Calculated properties

defective SrZrO3 (perovskite, 8 f.u. cell, 1 Sr vacancy + 1 O vacancy), lowest-energy configuration found, zero stress, space group Pm by PBEsol (remark: not checked against measurements) => lowest zone-center optical phonon (38-atom cell, no LO-TO splitting) 50 cm-1, highest zone-center optical phonon (38-atom cell, no LO-TO splitting) 805 cm-1
perovskite SrTiO3 with 4 Ba for Sr in 8 formula units, one quasi-random cell, (110) film at -2% biaxial strain, space group Ama2 by PBEsol (remark: not checked against measurements; for one orientation of the dopants) => lowest zone-center optical phonon (40-atom cell, no LO-TO splitting) 92 cm-1, highest zone-center optical phonon (40-atom cell, no LO-TO splitting) 826 cm-1
(001) superlattice composed of the perovskites CaTiO3 and CaZrO3, 1/1 cation-layer period, stress-free, P21 symmetry by PBEsol (remark: not checked against measurements) => lowest zone-center optical phonon (40-atom cell, no LO-TO splitting) 74 cm-1, highest zone-center optical phonon (40-atom cell, no LO-TO splitting) 784 cm-1